compound; symmetry; functional; result
cubic CaMgPdAg; F-43m; r²SCAN; "imaginary part of the interband dielectric function at 0.5 eV 109; imaginary part of the interband dielectric function at 0.75 eV 65; imaginary part of the interband dielectric function at 1 eV 21; imaginary part of the interband dielectric function at 1.25 eV 9.3; imaginary part of the interband dielectric function at 1.5 eV 5.1; imaginary part of the interband dielectric function at 2 eV 1.9"
hexagonal Sc2CoAl3; P6_3/mmc; r²SCAN; "imaginary part of the interband dielectric function at 3 eV 14; imaginary part of the interband dielectric function at 5 eV 10"
orthorhombic CaAgAuAl2; Imm2; r²SCAN; "imaginary part of the interband dielectric function at 3 eV 7.9; imaginary part of the interband dielectric function at 5 eV 4.8"
hexagonal Ti4CuC3; P6_3/mmc; r²SCAN; "imaginary part of the interband dielectric function at 3 eV 14; imaginary part of the interband dielectric function at 5 eV 9.5"
LaPd2Sn2; I4/mmm; r²SCAN; "imaginary part of the interband dielectric function at 0.5 eV 32; imaginary part of the interband dielectric function at 0.75 eV 27; imaginary part of the interband dielectric function at 1 eV 17; imaginary part of the interband dielectric function at 1.25 eV 12; imaginary part of the interband dielectric function at 1.5 eV 13; imaginary part of the interband dielectric function at 2 eV 11"
NbNiTe5; Cmcm; r2SCAN+rVV10; "imaginary part of the interband dielectric function at 3 eV 13; imaginary part of the interband dielectric function at 5 eV 7.1"
Sr2FeSnO6; Fm-3m; r2SCAN+U; "imaginary part of the interband dielectric function at 3 eV 2.2; imaginary part of the interband dielectric function at 5 eV 0.91"
tetragonal SrAg2In2; I4/mmm; r²SCAN; "imaginary part of the interband dielectric function at 0.5 eV 44; imaginary part of the interband dielectric function at 0.75 eV 40; imaginary part of the interband dielectric function at 1 eV 20; imaginary part of the interband dielectric function at 1.25 eV 24; imaginary part of the interband dielectric function at 1.5 eV 22; imaginary part of the interband dielectric function at 2 eV 16"